Simulation summary

| Crystal | Space group | System | Theory | Result |
|---|---|---|---|---|
| Rb2RuCl4Br2 | I4/mmm | (100) surface, 10.7 Å film | r²SCAN | electron affinity χ 5.8 eV |
| Ta5Nb2 | I4/mmm | (101) surface, 9.7 Å film | HSE06 | calculated electronic band gap 0.0 eV |
| NbVW2Ti4C8 | C2/m | - | r²SCAN | D_calc 8.136 g/cm3; mean nearest-neighbour distance 2.154 angstrom; a-axis length 20.21 angstrom; unit cell dimension b 3.062 angstrom; c lattice constant 5.293 angstrom; ∠(a, c) of the conventional cell 95.06 ° |
| MoTlOCl4 | C2 | nanosheet, 2L | rVV10 | maximum local spin moment 0.460 Bohr magnetons |